Simulation summary

## (1 1 0) La₂NSeF surface (C2/m), 15.1 Å thin film
HISS results
conduction band minimum below the vacuum level: 1.82 eV

## (1 0 0) Hf₂NiZnN surface (P4/nmm), 13.6 Å thin film
MACE-MPA-0 (machine-learned potential) results
γ_surf: 1.40 J/m2

## ScCo₂ZnGe₂ (P3̄m1), aluminum substituting for cobalt (AlCo), on 1 of 12 sublattice sites
SevenNet-l3i5 (machine-learned potential) results
substitution energy E_sub: 1.05 eV

## (112̄0) NaAcPo₂ surface (R3̄m), 12.0 Å thin film
DFT-HSE06 results
mean nearest-neighbour (NN) spacing: 3.289 Å
z_max − z_min of the slab's atomic positions: 9.898 Å
min. internuclear distance: 3.203 Å